First-principles data

reaction of the OH⁻ anion with Ge(SiH3)F2–SiH3 (model compound for SiGe) that cleaves the Ge–Si linkage in water, 3 added explicit waters, c(etchant) = 1 mol/L, along the associative path; ωB97M-V/SMD//B3LYP-D4 (remark: this method missed its lab check; ωB97M-V's barriers for Ge and SiGe are far above those from measured etch rates); Gibbs energy barrier at 25 °C (largest rise from the reactants or any minimum reached first) 119.6 kJ/mol; log10 of the Eyring rate per bond in s⁻¹ (25 °C, 1 mol/L of etchant) -8.2; log10 of the second-order Eyring rate constant per bond in L mol⁻¹ s⁻¹ (25 °C, dilute limit) -0.2